Computed values

At the G0W0@ωB97X-D3(BJ)//ωB97X-D3(BJ) level, gaseous HfCl4(OH2) (name: aquatetrachlorohafnium) (remark: not checked against measurements) shows a BE of occupied level 7 (levels counted from the highest, degeneracies grouped) of 13.8 eV, a BE of occupied level 8 (levels counted from the highest, degeneracies grouped) of 15.3 eV, a BE of occupied level 9 (levels counted from the highest, degeneracies grouped) of 17.6 eV, a BE of occupied level 10 (levels counted from the highest, degeneracies grouped) of 21.2 eV, a BE of occupied level 11 (levels counted from the highest, degeneracies grouped) of 24.4 eV and a BE of occupied level 12 (levels counted from the highest, degeneracies grouped) of 24.8 eV.
According to PBEsol ΔSCF on HSE06 geometries, a Si atom (bonded to 1 H at 1.67 Å, 3 Si at 2.34 Å and 1 Ge at 2.59 Å; bonded to the added H; 7.8 Å into the Si0.75Ge0.25 from the other interface) at interstitial H (charge -1; 7.7 Å into the Si0.75Ge0.25 from the interface) in a stack of Si/Si0.75Ge0.25(001) pseudomorphic heterostructure (remark: atoms' shifts narrowly missed their lab check; one small model of the interface; the frozen core made Si's shifts 12% too large in test molecules) has a change in the same atom's Si 2p binding energy on introducing the defect of -0.39 eV, an initial-state Si 2p binding energy shift relative to the same atom in the defect-free structure of -0.43 eV and a final-state contribution to the Si 2p core-level shift relative to the same atom without the defect of 0.04 eV.
According to PBEsol, the band of the antisymmetric W-F stretch of F bonded to Mo and W (the lower in wavenumber of 2 such; one mode per cell) at the reacting site before the step WF4* → WF3* + F* (earlier: WF6 dissociates at its bond to F, then the fragment gives F to the face) on clean Mo(110) (1.1 nm² cell) (remark: not checked against measurements) has an IR intensity per cell from the dynamic dipole normal to the surface of 0.4 km/mol.
According to optB88-vdW on rev-vdW-DF2 geometries, an ordered monolayer of the thiol C11H24S (R-SH → RS* + ½ H2, R = undecyl) on clean Ni(111) (5.5 molecules per nm², 2 per cell) (remark: this kind of calculation missed its lab check; such changes were mostly too negative; noisy by about 0.05 eV) has a WF shift vs. uncoated substrate of -1.84 eV.
According to r2SCAN, an In atom (with a share of the trapped electrons; neighbours O at 2.06, 2.14 and 2.15 Å; nearest metal In at 2.84 Å; 1.44 Å from the defect) at an O vacancy (charge 0; the missing O was bonded to 3 In; nearest metals In at 1.4 Å, In at 2.1 Å, In at 2.2 Å, Ga at 3.1 Å and Zn at 3.3 Å) in amorphous mixed oxide of indium, gallium and zinc in the atomic proportions 2:3:1 (remark: not checked against measurements; a learned potential made the glass; with the core hole its sign may differ) has an initial-state In 1s binding energy relative to the average for indium in the defect-free film of 0.07 eV and an initial-state In 1s core-level binding energy shift relative to the same atom in the defect-free structure of 0.34 eV.
At the LAK on r2SCAN geometries level, an O atom (bonded to 2 Ga; 3.30 Å from the defect) at an O vacancy holding one H (charge +1; as H on metal; the missing O was bonded to 3 Ga; nearest metals Ga at 1.9 Å, Ga at 2.3 Å, Ga at 2.7 Å, Ga at 2.9 Å and Ga at 2.9 Å) in amorphous In-Ga oxide (In:Ga = 1:2) (remark: such values missed their lab check; a learned potential made the glass) shows an oxygen-17 quadrupolar coupling C_Q of -6.39 MHz.
At the r2SCAN level, an In atom (neighbours O at 2.01, 2.05, 2.09 and 2.09 Å; nearest metal In at 3.27 Å; 6.77 Å from the defect) at an O vacancy holding one H (charge 0; as H on metal; the missing O was bonded to 2 In and 1 Ga; nearest metals Ga at 2.1 Å, In at 2.4 Å, In at 2.8 Å, In at 3.2 Å and In at 3.5 Å) in amorphous In-Ga-Zn oxide (In:Ga:Zn = 10:1:1) (remark: not checked against measurements; a learned potential made the glass; it may ionize in a larger cell; this method's Ga and In couplings were 30 to 70% too small in two measured radicals; the isotropic part lacks core polarization; this form is never the stable one in HSE06) shows an isotropic part of the ¹¹⁵In hyperfine tensor of 172 MHz, a smallest-magnitude principal value of the ¹¹⁵In hyperfine tensor of 167 MHz, a principal ¹¹⁵In hyperfine coupling constant of intermediate magnitude of 168 MHz and a ¹¹⁵In hyperfine interaction along the principal axis of strongest coupling of 181 MHz.
According to r2SCAN+rVV10, an isolated HfO2(011) slab of 5 cation layers cleaved from the bulk polar orthorhombic Pmn21 phase (indexed on a 3.4 × 5.1 × 3.8 Å cell, with 1 HF taken up on each face per 43 Å² cell, faces named by its polarization as cut) (remark: not checked against measurements) has an E_rel of the parent crystal (reference: bulk monoclinic P21/c) of 109.9 meV per cation.
At the PBEsol on HSE06 geometries level, Ru_Ga in wurtzite GaN (charge +2, spin 1/2, about Cs symmetry, nucleus: Ga with 4 N at 1.92 to 2.03 Å, 3.2 Å from the atom with the most spin, mean of 2 alike) (remark: the isotropic part lacks core polarization) shows a Fermi contact term for ⁶⁹Ga of 11.7 MHz and a b(⁶⁹Ga) (axial hf term, A∥ = a + 2b) of 2.32 MHz.
According to r2SCAN+rVV10, a shorted capacitor of wurtzite Ga0.67Sc0.33N (0001) between Pd(111) electrodes (8 cation planes thick, ordered alloy with zigzag chains of the rarer cation, fcc Pd strained to fit the film, abrupt single-domain model, planes counted from the interface that the polarization points away from) (remark: not checked against measurements) has a DOS(E_F) of cation plane 7 of 0.015 per eV per cation and a DOS(E_F) of cation plane 8 of 0.031 per eV per cation.
At the ωB97M-V/SMD//B3LYP-D4 with no outer waters level, the aqueous conversion of [Co(H3SiO4)2(H2O)4]⁺ (octahedral, singlet, ligand bound by 2 O, protonated at O ×6) to [Co(H3SiO4)2(H2O)4]⁺ (octahedral, quintet, ligand bound by 2 O, protonated at O ×6) (ligand, in any protonation state: silicate) (remark: not checked against measurements) shows a standard Gibbs free energy change at 25 °C of 7.3 kJ/mol.
At the r2SCAN+rVV10 level, indium and yttrium co-doped AlN, hexagonal BN-like polymorph with planarity enforced, 8.33% and 8.33% of cation sites respectively (stress-free, one quasi-random Al40In4Y4N48 cell) shows a cell volume normalized per cation site of 21.45 Å3 and a ratio of the c to the a lattice parameter of 1.282.
According to HSE06-D3(BJ)//r2SCAN+rVV10, a neutral N atom on Si's site in clean Si(001)-2×1, strained by −3.0% in its plane (2.22 nm² cell) (remark: r2SCAN+rVV10 missed its lab check; includes a rearrangement of the surface; its electronic state is in doubt) has a segregation energy from the ninth to the top atomic layer, negative if favourable of -2.12 eV, an energy change on moving the atom from the ninth to the third layer, between dimer rows of 0.22 eV, a segregation energy from layer 9 to layer 3 (beneath a dimer row), negative if favorable of -1.26 eV, an energy of the atom in the fourth layer between the dimer rows relative to the ninth layer of 0.10 eV, an E_seg(9→4), site below a dimer row, negative = favourable of -1.15 eV and a segregation energy from layer 9 to layer 6, negative if favorable of 0.07 eV.
At the HSE06 level, a V_O filled by one H in amorphous Sn-Zn-O, Sn:Zn = 1:1 (mean over sites) (remark: a learned potential made the glass; not checked against measurements; in r2SCAN it would probably ionise first at some sites) shows a min. single-hop energy barrier for hydroxyl formation from H bound to metal, charge state +1 of 0.94 eV.
According to harmonic transition-state theory on RPBE//rev-vdW-DF2, the reaction Mo((CH3)3CN)2(N(CH3)2)2* → Mo((CH3)3CN)2(CH3NCH2)(N(CH3)2)* + H* on Si-terminated tetragonal MoSi2(112) precovered with 1.8 (CH3)3CN per nm² (1.65 nm² cell) (remark: the barrier may be far too high, as the path may not begin at the reactant's lowest pose; the surface itself rearranges; only an estimate, as no saddle converged; may be too fast, as any rise to the separated fragments isn't counted) has a log10 of the reactive sticking probability at 300 °C, assuming no blocking by the layer of -43.1.
According to r2SCAN, Mg at the Σ9 (114)[1-10] symmetric tilt grain boundary in fcc Ir (one solute atom per 1.25 nm²) (remark: not checked against measurements; the parted cell's thin grains changed as it relaxed) has a ΔE_seg,FS from substitutional bulk Ir, minimum-energy site on either fracture surface, negative if bound of -1.43 eV.
According to ωB97M-V/C-PCM//B3LYP-D4, the aqueous oxidation of the Zn-S bond of Zn(OH)(H2O)2-SH (a cluster model of ZnS) by H2O2 (3 further explicit waters, etchant at 1 mol/L, multistep oxidation) (remark: this method missed its lab check; probably too high, as this functional overestimates saddles with a long O-O bond; the metal has fewer neighbors than in many solids, so may react far more easily than its film; the metal may hold too few waters; ωB97M-V's barriers on metals are below measured ones) has a Δ‡G at 25 °C (greatest increase from the reactants or any preceding local minimum) of 133.1 kJ/mol and a common logarithm of the transition-state theory (TST) rate per bond per second in 1 molar etchant at 25 °C of -10.5.
At the HSE06 ΔSCF on r2SCAN geometries level, Hf_La in A-La2O3 (charge +1, on the O site with 4 La at 2.37 to 2.45 Å, atom: O with 4 La at 2.30 to 2.57 Å and 3 O at 2.85 to 2.87 Å, part of the defect) (remark: such values missed their lab check) shows an O 1s binding energy minus its site-averaged value in the defect-free lattice of -0.02 eV.
At the PBE0-D3(BJ)//ωB97X-D3(BJ) level, gaseous MnCp(CO)2(PH3) (name: dicarbonyl(cyclopentadienyl)(phosphine)manganese) (remark: not checked against measurements; the double hybrid and the other functionals disagree) shows an IE_v of 7.11 eV, an adiabatic ionisation potential (AIP) of 6.81 eV and an adiabatic electron affinity (anion is a weakly bound complex of fragments) of 0.09 eV.
At the r2SCAN on HSE06 geometries level, La_Hf–Va_O in HfZrO4 (Pc) (polar orthorhombic phase, Hf and Zr in alternate (001) planes, charge -2, spin 1/2, on the O site with 2 Hf and 1 Zr at a mean 2.11 Å, about C1 symmetry, nucleus: Hf with 6 O at 2.06 to 2.27 Å, 3.36 Å from the atom with the most spin) shows a N↑ − N↓ in the atom's Voronoi cell of 0.087 electrons.
According to r2SCAN on HSE06 geometries, C on O's site next to interstitial Cu in alpha-quartz SiO2 (P3221) (charge +2, spin 1/2, about C1 symmetry, nucleus: Si with 3 O at 1.59 to 1.60 Å and 1 C at 1.85 Å, 1.85 Å from the atom with the most spin) (remark: may be spin-contaminated; the isotropic part lacks core polarization) has a Si-29 contact hyperfine constant of 31.8 MHz and an anisotropic HF interaction constant b for ²⁹Si (defined by A∥ = a + 2b) of -2.15 MHz.
According to LC-ωPBE-D3(BJ)/SMD//B3LYP-D4, the wet-etch step in which HF2⁻, with NH4⁺ present, breaks the Si-Si bond of Si(OH)2-Si on an edge of a ten-atom silicon cluster terminated by H (cluster model of the (100) Si face), in aqueous solution (3 further explicit waters, etchant at 1 mol/L, its parts already together, associative path) (remark: this method missed its lab check) has a Gibbs free energy of the product complex relative to the separated reactants at 25 °C of -66.3 kJ/mol.
According to binary-encounter-Bethe (BEB) theory on G0W0 levels//ωB97X-D3(BJ), gaseous AsMe2(OSiMe3) (name: dimethyl(trimethylsiloxy)arsine) (remark: this method missed its lab check) has a σ_max (total electron-impact ionization) of 25.3 Å².
At the r2SCAN on HSE06 geometries level, Sn_Ge–Va_Si in zinc blende SiGe (F-43m) (an ordered alloy, charge +1, spin 1/2, about Cs symmetry, nucleus: Si with 4 Ge at 2.39 to 2.40 Å, 2.4 Å from the atom with the most spin, mean of 2 alike) (remark: sensitive to the k-mesh; the isotropic part lacks core polarization) shows a Si-29 contact hyperfine constant of -8.44 MHz and an anisotropic HF interaction constant b for ²⁹Si (defined by A∥ = a + 2b) of -3.90 MHz.